Relaxed structures from a DFT study of these cases:
- triisobutylaluminium adsorbed on a full inhibitor layer of (dimethylamino)trimethylsilane (bound by SiMe3(NMe2) → SiC5H14N* + ½ H2; 2.0 per nm²) on bare W(110)
- the reaction Al(iBu)3 → Al(iBu)2* + iBu* (Al(iBu)3 = triisobutylaluminium) at a full inhibitor layer of (dimethylamino)trimethylsilane (bound by SiMe3(NMe2) → SiC5H14N* + ½ H2; 2.0 per nm²) on bare W(110)
- the reaction Al(iBu)3 → C12H26Al* + H* (by C-H scission; Al(iBu)3 = triisobutylaluminium) at a full inhibitor layer of (dimethylamino)trimethylsilane (bound by SiMe3(NMe2) → SiC5H14N* + ½ H2; 2.0 per nm²) on bare W(110)
- the reaction [C5H14NSi]* + Al(iBu)3 → iBu* + [C5H14NSi]Al(iBu)2* (Al(iBu)3 = triisobutylaluminium) at a full inhibitor layer of (dimethylamino)trimethylsilane (bound by SiMe3(NMe2) → SiC5H14N* + ½ H2; 2.0 per nm²) on bare W(110)
- triisobutylaluminium adsorbed on a full inhibitor layer of (dimethylamino)trimethylsilane (bound by SiMe3(NMe2) → SiC5H14N* + ½ H2; 2.0 per nm²), less one molecule per cell, on bare W(110)
- the reaction Al(iBu)3 → Al(iBu)2* + iBu* (Al(iBu)3 = triisobutylaluminium) at a full inhibitor layer of (dimethylamino)trimethylsilane (bound by SiMe3(NMe2) → SiC5H14N* + ½ H2; 2.0 per nm²), less one molecule per cell, on bare W(110)

They can include metastable forms and reference structures, such as a clean host or a free molecule. Learned potentials proposed many of the starting structures, and made any amorphous part.

A slab (AlC27H69N3Si3W84), relaxed in r2SCAN+rVV10 with the first 42 atoms held:
187
Lattice="12.9382 0 0 -5.9863 11.47 0 0 0 30" pbc="T T F"
W 3.862 0.273 6
W 11.586 0.819 6
W 6.373 1.365 6
W 1.159 1.912 6
W 8.883 2.458 6
W 3.669 3.004 6
W -1.545 3.55 6
W 6.179 4.096 6
W 0.965 4.643 6
W 8.69 5.189 6
W 3.476 5.735 6
W -1.738 6.281 6
W 5.986 6.827 6
W 0.772 7.374 6
W 8.497 7.92 6
W 3.283 8.466 6
W -1.931 9.012 6
W 5.793 9.558 6
W 0.579 10.104 6
W -4.635 10.651 6
W 3.09 11.197 6
W 0 0 8.235
W 7.724 0.546 8.235
W 2.51 1.092 8.235
W 10.235 1.639 8.235
W 5.021 2.185 8.235
W -0.193 2.731 8.235
W 7.531 3.277 8.235
W 2.317 3.823 8.235
W 10.042 4.37 8.235
W 4.828 4.916 8.235
W -0.386 5.462 8.235
W 7.338 6.008 8.235
W 2.124 6.554 8.235
W -3.09 7.101 8.235
W 4.635 7.647 8.235
W -0.579 8.193 8.235
W 7.145 8.739 8.235
W 1.931 9.285 8.235
W -3.283 9.832 8.235
W 4.441 10.378 8.235
W -0.772 10.924 8.235
W 3.86 0.272 10.478
W 11.595 0.819 10.475
W 6.366 1.375 10.458
W 1.176 1.919 10.517
W 8.88 2.464 10.476
W 3.662 2.988 10.475
W -1.538 3.557 10.452
W 6.18 4.109 10.475
W 0.95 4.63 10.482
W 8.68 5.187 10.479
W 3.462 5.71 10.479
W -1.748 6.266 10.468
W 5.976 6.831 10.465
W 0.779 7.384 10.481
W 8.49 7.908 10.477
W 3.284 8.473 10.474
W -1.928 9.009 10.463
W 5.815 9.562 10.456
W 0.585 10.109 10.482
W -4.623 10.655 10.471
W 3.076 11.183 10.462
W 10.218 1.655 12.559
W 5.064 2.167 12.61
W 4.806 4.903 12.596
W -0.438 5.421 12.632
W 2.124 6.58 12.594
W -3.104 7.075 12.62
W 4.603 7.669 12.595
W -0.58 8.197 12.604
W 7.126 8.776 12.605
W -3.293 9.801 12.613
W 4.427 10.37 12.615
W -0.715 10.911 12.602
W -0.018 0.032 12.71
W 7.762 0.507 12.661
W 2.573 1.08 12.72
W -0.192 2.698 12.667
W 7.547 3.253 12.657
W 9.992 4.378 12.706
W 7.307 6.048 12.722
W 1.901 9.224 12.818
W 2.336 3.81 12.886
H 1.225 5.283 13.594
C 9.4 0.313 14.297
H 4.268 10.995 14.488
C -0.211 1.314 14.643
C 8.996 3.774 14.641
H 0.052 2.409 14.744
H 7.975 3.257 14.711
H 9.892 1.2 14.759
H -3.702 9.826 14.796
H -1.985 10.38 14.94
H 11.728 1.237 15.092
C 2.421 3.973 15.129
H -0.225 5.062 15.058
H 5.071 5.648 15.133
N 7.153 5.991 15.093
H -2.909 7.359 15.08
H 9.616 3.055 15.191
H 7.777 8.003 15.219
N 2.115 9.342 15.229
H 6.055 4.173 15.306
H 3.253 7.56 15.332
H 5.93 0.171 15.371
N 2.553 0.39 15.367
H 1.958 3.033 15.445
H 3.478 3.874 15.402
H 2.055 6.052 15.438
H 6.03 7.749 15.355
H 4.208 9.035 15.433
C -2.99 10.466 15.367
H 4.392 1.409 15.487
H 0.014 9.309 15.52
C 5.99 5.227 15.577
C 7.009 7.354 15.638
H 0.8 7.734 15.601
Si 8.699 5.262 15.703
H 6.575 9.91 15.667
Si 2.331 11.088 15.661
C 3.273 8.569 15.75
C -2.984 6.628 15.9
C 0.9 8.785 15.876
Si 0.864 0.57 15.959
C 0.282 5.039 16.037
C 1.802 5.113 15.953
H -1.993 6.19 16.011
C 6.702 0.4 16.101
C 3.555 1.153 16.139
H 6.81 1.489 16.104
H -2.957 10.027 16.377
H 3.143 2.073 16.528
H -0.035 4.109 16.522
C 7.079 10.407 16.497
H -0.103 5.87 16.632
H 5.931 5.313 16.677
H 7.088 7.357 16.735
H -3.212 7.19 16.814
H 3.244 8.515 16.845
H 7.812 9.724 16.929
H 3.931 0.563 16.984
H 0.967 8.866 16.971
H 6.383 0.082 17.098
H 4.344 10.832 17.156
C 3.329 11.216 17.248
H 6.345 10.615 17.28
C 2.315 5.249 17.408
H 9.381 0.805 17.522
H 1.288 2.56 17.489
H 7.732 3.802 17.51
C 8.399 4.666 17.466
C 0.868 1.56 17.559
H 5.424 2.977 17.601
H 1.919 6.2 17.801
H -0.17 1.657 17.895
H 9.359 4.357 17.893
H 1.798 4.485 18.018
Al 4.128 5.106 18.146
H 7.993 5.441 18.124
H 5.384 7.336 18.123
H 2.844 10.7 18.082
H 1.411 1.017 18.339
C 4.906 3.326 18.507
H 4.078 2.611 18.632
H 7.182 1.731 18.845
C 4.909 6.753 18.925
H 3.122 7.953 18.926
H 5.041 9.491 19.311
H 5.725 6.506 19.621
C 3.904 7.669 19.644
C 6.567 1.857 19.74
C 5.838 3.2 19.721
H 6.6 3.988 19.672
H 5.844 1.034 19.764
C 4.567 8.954 20.137
H 2.683 6.054 20.464
H 7.217 1.76 20.614
H 3.847 9.628 20.61
C 3.218 6.95 20.801
H 5.344 8.721 20.871
C 5.053 3.393 21.015
H 4.555 4.367 21.039
H 4.28 2.624 21.109
H 2.491 7.593 21.301
H 3.954 6.636 21.547
H 5.699 3.328 21.893

A slab (AlC27H69N3Si3W84), relaxed in r2SCAN+rVV10 with the first 42 atoms held:
187
Lattice="12.9382 0 0 -5.9863 11.47 0 0 0 30" pbc="T T F"
W 3.862 0.273 6
W 11.586 0.819 6
W 6.373 1.365 6
W 1.159 1.912 6
W 8.883 2.458 6
W 3.669 3.004 6
W -1.545 3.55 6
W 6.179 4.096 6
W 0.965 4.643 6
W 8.69 5.189 6
W 3.476 5.735 6
W -1.738 6.281 6
W 5.986 6.827 6
W 0.772 7.374 6
W 8.497 7.92 6
W 3.283 8.466 6
W -1.931 9.012 6
W 5.793 9.558 6
W 0.579 10.104 6
W -4.635 10.651 6
W 3.09 11.197 6
W 0 0 8.235
W 7.724 0.546 8.235
W 2.51 1.092 8.235
W 10.235 1.639 8.235
W 5.021 2.185 8.235
W -0.193 2.731 8.235
W 7.531 3.277 8.235
W 2.317 3.823 8.235
W 10.042 4.37 8.235
W 4.828 4.916 8.235
W -0.386 5.462 8.235
W 7.338 6.008 8.235
W 2.124 6.554 8.235
W -3.09 7.101 8.235
W 4.635 7.647 8.235
W -0.579 8.193 8.235
W 7.145 8.739 8.235
W 1.931 9.285 8.235
W -3.283 9.832 8.235
W 4.441 10.378 8.235
W -0.772 10.924 8.235
W 5.807 9.555 10.449
W 3.873 0.266 10.459
W 11.59 0.823 10.481
W 6.365 1.38 10.453
W 1.171 1.926 10.498
W 8.884 2.458 10.483
W 3.663 2.994 10.477
W -1.545 3.555 10.46
W 6.18 4.112 10.473
W 0.951 4.634 10.484
W 8.684 5.184 10.482
W 3.459 5.714 10.481
W -1.745 6.266 10.472
W 5.977 6.827 10.464
W 0.78 7.388 10.479
W 8.491 7.904 10.478
W 3.285 8.472 10.467
W -1.933 9.013 10.472
W 0.584 10.109 10.482
W -4.625 10.66 10.475
W 3.077 11.186 10.469
W 7.747 0.515 12.643
W 10.25 1.625 12.626
W 5.029 2.184 12.601
W 7.55 3.247 12.647
W 4.822 4.915 12.599
W -0.41 5.413 12.641
W 2.131 6.581 12.596
W -3.101 7.071 12.626
W 4.606 7.67 12.604
W -0.597 8.199 12.61
W 7.15 8.759 12.595
W -3.285 9.809 12.628
W 4.423 10.371 12.607
W -0.769 10.931 12.614
W 2.512 1.115 12.659
W -0.169 2.691 12.663
W 10.012 4.369 12.697
W 7.317 6.036 12.738
W -5.972 11.449 12.693
W 1.875 9.237 12.803
W 2.379 3.862 12.928
H 1.265 5.312 13.659
C 9.321 0.286 14.31
C 0.763 1.185 14.391
H 4.003 10.846 14.539
H 1.899 1.347 14.558
H 0.356 2.24 14.609
C 9.026 3.707 14.604
H 7.991 3.219 14.684
H 9.883 1.081 14.854
N 7.191 5.909 15.124
H -2.867 7.324 15.06
H 5.439 0.077 15.166
H 9.63 2.972 15.15
C 2.565 3.907 15.186
H 0.043 5.357 15.165
H 5.119 5.525 15.187
N 1.876 9.368 15.162
H 6.128 4.065 15.325
H 7.729 7.943 15.259
H -0.247 9.233 15.284
H 6.377 9.733 15.272
H 3.639 3.809 15.396
H 3.052 7.639 15.424
H 6.001 7.608 15.443
H -2.721 10.239 15.396
H 2.156 2.956 15.547
H 0.623 7.709 15.519
Si 1.959 11.151 15.503
C 6.049 5.113 15.611
H 3.958 9.133 15.565
H 6.289 1.486 15.748
Si 8.767 5.198 15.684
H 2.372 5.97 15.733
C 7.004 7.257 15.696
C 0.638 8.778 15.735
C 6.243 0.397 15.836
C 3.008 8.659 15.808
H -1.918 6.127 15.931
C -2.914 6.565 15.858
Si 0.497 0.361 16.114
C 2.007 5.007 16.107
C 0.48 5.074 16.133
H -4.105 9.354 16.059
C 6.309 10.37 16.15
H 5.288 10.751 16.189
C -3.348 10.098 16.3
H 3.645 1.199 16.424
H 0.048 4.109 16.402
H 6.004 5.187 16.712
H 11.774 2.048 16.808
H -3.117 7.105 16.791
H 7.108 7.25 16.792
H 0.608 8.922 16.826
N -3.968 11.321 16.755
H 5.96 0.149 16.866
H 0.141 5.811 16.867
H 2.875 8.643 16.895
H -2.699 9.684 17.084
H 6.487 9.792 17.061
C 2.99 0.817 17.221
C 2.733 11.404 17.208
C -0.276 1.608 17.274
H 3.73 10.983 17.342
H 8.793 1.014 17.38
C 8.566 4.567 17.447
H 7.886 3.716 17.525
H 0.379 2.426 17.57
C 2.478 4.843 17.576
H 2.492 1.67 17.682
H 5.906 2.876 17.845
H 9.551 4.227 17.787
H 4.82 8.028 17.843
H 2.074 3.883 17.939
H 3.633 0.353 17.98
H 2.088 11.004 17.996
H 12.338 1.088 18.181
H 8.237 5.333 18.155
H 1.952 5.599 18.182
Al 4.31 4.825 18.302
H 4.495 2.292 18.667
C 5.221 3.113 18.672
H 6.292 6.23 18.916
C 4.839 7.83 18.924
H 2.683 7.508 19.023
H 6.864 8.612 19.138
C 5.225 6.363 19.15
H 7.599 1.784 19.331
H 3.178 9.177 19.341
H 5.6 9.828 19.376
C 3.452 8.129 19.488
C 5.863 8.78 19.547
H 6.231 0.918 20.036
C 5.983 3.07 20.006
C 6.85 1.818 20.125
H 6.649 3.941 20.067
H 5.183 6.164 20.235
H 3.434 7.93 20.564
H 5.919 8.62 20.628
H 7.373 1.774 21.084
H 4.378 4.039 21.129
H 4.331 2.276 21.154
C 5.002 3.14 21.174
H 5.516 3.144 22.137

A slab (C15H42N3Si3W84), relaxed in r2SCAN+rVV10 with the first 42 atoms held:
147
Lattice="12.9382 0 0 -5.9863 11.47 0 0 0 25" pbc="T T F"
W 3.862 0.273 6
W 11.586 0.819 6
W 6.373 1.365 6
W 1.159 1.912 6
W 8.883 2.458 6
W 3.669 3.004 6
W -1.545 3.55 6
W 6.179 4.096 6
W 0.965 4.643 6
W 8.69 5.189 6
W 3.476 5.735 6
W -1.738 6.281 6
W 5.986 6.827 6
W 0.772 7.374 6
W 8.497 7.92 6
W 3.283 8.466 6
W -1.931 9.012 6
W 5.793 9.558 6
W 0.579 10.104 6
W -4.635 10.651 6
W 3.09 11.197 6
W 0 0 8.235
W 7.724 0.546 8.235
W 2.51 1.092 8.235
W 10.235 1.639 8.235
W 5.021 2.185 8.235
W -0.193 2.731 8.235
W 7.531 3.277 8.235
W 2.317 3.823 8.235
W 10.042 4.37 8.235
W 4.828 4.916 8.235
W -0.386 5.462 8.235
W 7.338 6.008 8.235
W 2.124 6.554 8.235
W -3.09 7.101 8.235
W 4.635 7.647 8.235
W -0.579 8.193 8.235
W 7.145 8.739 8.235
W 1.931 9.285 8.235
W -3.283 9.832 8.235
W 4.441 10.378 8.235
W -0.772 10.924 8.235
W 3.877 0.266 10.459
W 11.587 0.822 10.489
W 6.369 1.379 10.451
W 1.16 1.906 10.475
W 8.885 2.457 10.486
W 3.67 2.996 10.468
W -1.55 3.558 10.455
W 6.186 4.115 10.473
W 0.955 4.639 10.471
W 8.685 5.185 10.487
W 3.471 5.73 10.468
W -1.745 6.27 10.472
W 5.98 6.829 10.471
W 0.777 7.387 10.483
W 8.488 7.907 10.477
W 3.282 8.469 10.48
W -1.935 9.014 10.47
W 5.807 9.559 10.453
W 0.585 10.106 10.487
W -4.627 10.662 10.479
W 3.078 11.184 10.472
W 7.753 0.505 12.647
W 10.252 1.623 12.632
W 5.038 2.188 12.605
W 2.347 3.871 12.625
W 4.816 4.918 12.617
W -0.386 5.432 12.631
W 2.122 6.543 12.625
W -3.099 7.082 12.618
W 4.604 7.667 12.61
W -0.599 8.18 12.623
W 7.141 8.772 12.604
W -3.287 9.817 12.626
W 4.436 10.369 12.624
W -0.774 10.925 12.614
W 0.027 0.008 12.714
W 2.514 1.117 12.66
W -0.177 2.726 12.655
W 7.552 3.251 12.653
W 10.007 4.367 12.715
W 7.313 6.04 12.746
W 1.873 9.222 12.806
C 9.314 0.256 14.333
C 0.799 1.303 14.378
H 1.935 1.507 14.539
H 4.023 10.825 14.549
H 0.402 2.377 14.56
C 8.986 3.712 14.617
H 7.951 3.224 14.688
H 9.87 1.061 14.869
H 5.111 5.638 15.143
N 7.201 5.965 15.141
H 5.507 0.142 15.189
H 9.589 2.965 15.15
H -2.786 7.227 15.189
N 1.852 9.308 15.177
H 7.887 7.96 15.323
H -0.277 9.274 15.286
H 6.074 4.165 15.356
H 6.127 7.755 15.393
H 2.846 7.473 15.485
H 0.519 7.71 15.532
H 3.915 8.877 15.493
Si 1.999 11.087 15.548
C 6.012 5.22 15.621
H 6.754 9.827 15.645
Si 8.727 5.177 15.732
C 7.084 7.327 15.704
C 0.582 8.78 15.745
H 6.416 1.48 15.845
C 2.937 8.514 15.811
H -2.758 10.397 15.751
C 6.313 0.392 15.885
H -1.897 5.947 15.991
C -2.866 6.454 15.964
H 3.671 1.475 16.072
H 5.409 10.857 16.068
Si 0.531 0.662 16.166
C 6.437 10.609 16.331
H 11.652 2.256 16.603
H 5.895 5.322 16.708
C -3.293 10.492 16.714
H 7.118 7.31 16.805
H 0.551 8.931 16.834
H -4.04 9.699 16.761
H 6 0.113 16.898
N 2.069 0.323 16.883
H -3.017 6.964 16.923
H 2.862 8.56 16.904
C 3.054 1.387 16.979
H 0.252 3.015 16.98
C -0.306 2.078 17.059
H 2.567 2.351 17.147
C 2.788 11.266 17.254
H 6.455 10.236 17.36
H 3.78 10.829 17.356
H 8.861 0.867 17.471
H 7.708 3.682 17.483
C 8.415 4.514 17.468
H -2.568 10.319 17.52
H 3.728 1.199 17.824
H 9.367 4.142 17.862
H 2.142 10.839 18.027
H -0.458 1.851 18.117
H 8.059 5.279 18.163

A slab (AlC27H69N3Si3W84), relaxed in r2SCAN+rVV10 with the first 42 atoms held:
187
Lattice="12.9382 0 0 -5.9863 11.47 0 0 0 30" pbc="T T F"
W 3.862 0.273 6
W 11.586 0.819 6
W 6.373 1.365 6
W 1.159 1.912 6
W 8.883 2.458 6
W 3.669 3.004 6
W -1.545 3.55 6
W 6.179 4.096 6
W 0.965 4.643 6
W 8.69 5.189 6
W 3.476 5.735 6
W -1.738 6.281 6
W 5.986 6.827 6
W 0.772 7.374 6
W 8.497 7.92 6
W 3.283 8.466 6
W -1.931 9.012 6
W 5.793 9.558 6
W 0.579 10.104 6
W -4.635 10.651 6
W 3.09 11.197 6
W 0 0 8.235
W 7.724 0.546 8.235
W 2.51 1.092 8.235
W 10.235 1.639 8.235
W 5.021 2.185 8.235
W -0.193 2.731 8.235
W 7.531 3.277 8.235
W 2.317 3.823 8.235
W 10.042 4.37 8.235
W 4.828 4.916 8.235
W -0.386 5.462 8.235
W 7.338 6.008 8.235
W 2.124 6.554 8.235
W -3.09 7.101 8.235
W 4.635 7.647 8.235
W -0.579 8.193 8.235
W 7.145 8.739 8.235
W 1.931 9.285 8.235
W -3.283 9.832 8.235
W 4.441 10.378 8.235
W -0.772 10.924 8.235
W -1.545 3.549 10.441
W 3.862 0.274 10.486
W 11.594 0.815 10.468
W 6.372 1.381 10.473
W 1.171 1.909 10.478
W 8.884 2.463 10.482
W 3.661 2.982 10.485
W 6.19 4.114 10.48
W 0.968 4.645 10.473
W 8.688 5.188 10.483
W 3.479 5.729 10.469
W -1.744 6.267 10.471
W 5.977 6.831 10.482
W 0.76 7.369 10.45
W 8.486 7.905 10.475
W 3.276 8.454 10.486
W -1.942 9.016 10.46
W 5.784 9.54 10.472
W 0.584 10.119 10.48
W -4.629 10.667 10.484
W 3.084 11.201 10.473
W 10.302 1.648 12.593
W 5.093 2.168 12.628
W -0.2 2.716 12.642
W 2.359 3.842 12.636
W 4.839 4.885 12.594
W -0.391 5.483 12.591
W -3.098 7.087 12.622
W -0.575 8.196 12.601
W 7.107 8.759 12.618
W 1.889 9.278 12.612
W -3.29 9.804 12.603
W -0.736 10.924 12.6
W 6.948 11.441 12.613
W 7.799 0.529 12.739
W 7.58 3.269 12.667
W 10.023 4.39 12.713
W 7.307 6.062 12.736
W 2.114 6.528 12.728
W 4.559 7.66 12.687
W 4.398 10.353 12.67
W 2.54 1.061 12.83
C 1.344 2.741 14.392
C 9.434 0.524 14.48
H 10.308 1.286 14.557
H 0.256 3.1 14.576
H 7.948 3.504 14.715
H 1.908 3.653 14.744
C 9.011 3.904 14.659
C 2.935 7.143 14.747
H 4.026 11.023 14.675
H 4.036 7.419 14.798
H -2.671 7.507 14.89
H 2.459 8.068 15.082
H 9.594 3.14 15.177
H 0.702 5.459 15.218
N 7.284 6.159 15.164
H 1.619 9.929 15.183
H -3.989 10.054 15.232
H 6.847 11.004 15.187
N 2.882 0.498 15.251
H 4.968 0.594 15.262
H 5.232 5.744 15.303
H 7.902 8.177 15.252
H -2.215 10.062 15.284
H 6.249 4.319 15.419
H 6.156 7.932 15.378
H 6.595 1.824 15.517
H 4.179 2.16 15.465
H 3.143 5.144 15.525
C 4.123 1.101 15.741
Si 1.467 1.451 15.71
C 6.169 5.363 15.716
Si 8.865 5.455 15.663
C -2.761 6.791 15.727
C 7.13 7.534 15.68
C -3.118 10.56 15.661
H -1.777 6.326 15.827
C 0.003 0.325 15.944
H 12.028 0.919 15.914
C 2.696 6.091 15.861
C 1.204 5.864 16.104
H 3.864 9.439 16.053
Si 8.765 0.877 16.188
C 1.352 9.999 16.243
H 0.71 6.815 16.332
H 0.424 10.568 16.294
C 7.151 1.765 16.458
H -2.951 7.399 16.622
H 1.192 9 16.649
H 4.203 1.008 16.836
H 7.343 2.781 16.8
H 6.133 5.442 16.812
H 7.2 7.556 16.78
H -3.146 10.459 16.758
H 10.492 2.504 16.923
H 1.045 5.186 16.949
H 7.027 11.31 16.927
C 3.665 9.858 17.042
N 2.433 10.708 16.999
H 4.325 6.882 17.113
H 6.507 1.283 17.205
C 3.323 6.46 17.213
H 2.539 3.027 17.349
C 9.993 1.654 17.396
C 1.758 2.262 17.384
H 4.519 10.454 17.355
C 8.759 5.066 17.525
H 10.777 0.985 17.746
H 0.834 2.75 17.71
H 2.695 7.19 17.734
H 3.531 9.033 17.743
H 8.051 4.289 17.814
H 9.75 4.75 17.866
H 3.388 5.581 17.862
H -0.949 8.494 17.881
H 8.506 5.968 18.092
H 2.029 1.53 18.151
H -0.701 11.011 18.217
H 9.472 2.054 18.271
H 0.588 8.123 18.662
Al 1.788 10.975 18.791
C -0.471 8.325 18.851
C -0.133 10.824 19.137
H -2.73 9.86 19.184
H -0.901 7.417 19.278
H 5.608 0.196 19.802
C -0.676 9.526 19.77
H 4.152 11.146 19.757
H 2.286 8.584 20.104
C -2.16 9.678 20.101
C 3.141 11.243 20.172
H 4.035 8.637 20.354
H 9.068 0.802 20.549
H -2.56 8.774 20.568
H -0.139 9.336 20.709
C 3.07 8.815 20.838
H -2.335 10.518 20.775
C 2.98 10.253 21.34
H 2.964 8.092 21.649
H 1.984 10.395 21.783
H 5.027 10.36 22.033
C 4.018 10.502 22.431
H 9.938 0.053 22.812
H 3.889 9.816 23.272

A slab (AlC27H69N3Si3W84), relaxed in r2SCAN+rVV10 with the first 42 atoms held:
187
Lattice="12.9382 0 0 -5.9863 11.47 0 0 0 30" pbc="T T F"
W 3.862 0.273 6
W 11.586 0.819 6
W 6.373 1.365 6
W 1.159 1.912 6
W 8.883 2.458 6
W 3.669 3.004 6
W -1.545 3.55 6
W 6.179 4.096 6
W 0.965 4.643 6
W 8.69 5.189 6
W 3.476 5.735 6
W -1.738 6.281 6
W 5.986 6.827 6
W 0.772 7.374 6
W 8.497 7.92 6
W 3.283 8.466 6
W -1.931 9.012 6
W 5.793 9.558 6
W 0.579 10.104 6
W -4.635 10.651 6
W 3.09 11.197 6
W 0 0 8.235
W 7.724 0.546 8.235
W 2.51 1.092 8.235
W 10.235 1.639 8.235
W 5.021 2.185 8.235
W -0.193 2.731 8.235
W 7.531 3.277 8.235
W 2.317 3.823 8.235
W 10.042 4.37 8.235
W 4.828 4.916 8.235
W -0.386 5.462 8.235
W 7.338 6.008 8.235
W 2.124 6.554 8.235
W -3.09 7.101 8.235
W 4.635 7.647 8.235
W -0.579 8.193 8.235
W 7.145 8.739 8.235
W 1.931 9.285 8.235
W -3.283 9.832 8.235
W 4.441 10.378 8.235
W -0.772 10.924 8.235
W 3.871 0.27 10.472
W 11.594 0.826 10.466
W 6.377 1.373 10.478
W 1.168 1.914 10.476
W 8.88 2.463 10.483
W 3.671 2.984 10.471
W -1.545 3.546 10.451
W 6.182 4.113 10.476
W 0.96 4.634 10.469
W 8.681 5.188 10.481
W 3.476 5.725 10.467
W -1.749 6.267 10.472
W 5.977 6.833 10.475
W 0.769 7.376 10.462
W 8.484 7.91 10.473
W 3.279 8.466 10.483
W -1.933 9.016 10.464
W 5.79 9.546 10.463
W 0.589 10.119 10.488
W -4.624 10.666 10.473
W 3.079 11.196 10.486
W 0.036 0.025 12.608
W 10.308 1.672 12.597
W 5.086 2.159 12.619
W 2.296 3.859 12.636
W 4.799 4.898 12.593
W -0.419 5.496 12.587
W -3.123 7.102 12.618
W -0.595 8.19 12.615
W 7.115 8.773 12.613
W -3.274 9.813 12.615
W 4.432 10.383 12.648
W -0.71 10.9 12.623
W 2.56 1.055 12.724
W -0.161 2.715 12.705
W 7.56 3.267 12.65
W 9.993 4.408 12.718
W 7.292 6.072 12.725
W 2.095 6.56 12.668
W 4.563 7.684 12.657
W 1.902 9.244 12.703
W 7.81 0.504 12.752
C 9.483 0.497 14.467
H 10.333 1.297 14.545
C 0.855 3.334 14.609
C 8.934 3.885 14.637
C 2.793 7.546 14.565
H 4.113 11.017 14.636
H 7.88 3.446 14.673
H 1.896 3.813 14.657
H 3.912 7.724 14.691
H 2.377 8.559 14.822
H 4.767 1.629 15.037
N 2.727 1.132 15.129
H 9.521 3.11 15.129
H 0.271 4.095 15.144
H 5.107 5.729 15.138
N 7.176 6.127 15.143
H -2.737 7.372 15.147
H 6.937 11.144 15.123
H 0.301 6.353 15.191
H 6.115 4.298 15.34
H 2.642 5.558 15.315
H 6.099 7.934 15.321
H 7.857 8.125 15.318
H -3.795 10.554 15.314
H 3.705 3.013 15.352
H -2.061 10.886 15.384
C 3.864 1.959 15.577
C 6.017 5.346 15.622
Si 1.173 1.857 15.683
Si 8.709 5.37 15.72
C 2.406 6.553 15.711
C 7.038 7.498 15.679
C -3.044 11.252 15.695
H 11.878 0.88 15.849
H 6.836 2.267 15.835
C -0.055 0.465 15.888
H 3.852 9.385 15.941
H 6.352 0.607 16.005
C -2.885 6.643 15.956
H -1.929 6.125 16.074
C 0.923 6.577 16.063
Si 8.767 0.787 16.153
H 1.353 9.577 16.332
C 7.03 1.361 16.407
H 0.611 7.563 16.418
H 4.047 1.828 16.654
H 5.9 5.431 16.711
H 10.338 2.668 16.79
H 4.258 6.963 16.828
H 7.035 7.494 16.782
H 4.928 10.517 16.761
H -3.087 11.276 16.796
H 0.71 5.849 16.853
H -3.087 7.204 16.877
C 4.04 9.898 16.882
H -5.884 11.456 16.864
C 3.216 6.701 17.008
C 9.927 1.803 17.317
C 1.622 9.951 17.322
N 2.872 10.752 17.253
H 6.8 1.546 17.46
C 1.419 2.483 17.454
H 2.088 3.346 17.502
C 8.383 4.841 17.519
H 7.739 3.964 17.613
H 3.199 5.758 17.564
H 10.829 1.271 17.653
H 2.785 7.459 17.664
H 4.226 9.162 17.66
H 0.809 10.569 17.697
H 0.448 2.807 17.846
H 9.337 4.622 18.009
H 1.759 9.108 18
H 1.8 1.715 18.134
H 7.924 5.655 18.09
H 9.414 2.276 18.172
Al 9.279 0.152 18.939
H 5.774 11.001 19.033
H 6.815 0.772 19.418
H 5.605 8.483 19.491
H 3.869 8.617 19.781
C 5.005 11.195 19.794
C 7.766 0.88 19.954
H 7.906 1.965 20.065
H 11.299 0.675 20.261
C 4.852 8.703 20.255
H 2.111 9.692 20.686
H 0.386 10.069 20.661
H 7.247 9.951 20.859
C 5.087 10.084 20.858
H 4.914 7.922 21.016
C 1.314 10.224 21.219
C 7.599 0.245 21.346
H 5.543 0.851 21.627
C 6.436 10.114 21.575
H 4.308 10.259 21.611
H 8.541 0.358 21.9
C 6.5 0.938 22.148
H 6.606 11.079 22.057
H 1.204 9.746 22.194
H 6.715 2.001 22.271
H 6.5 9.336 22.339
H 6.386 0.496 23.14
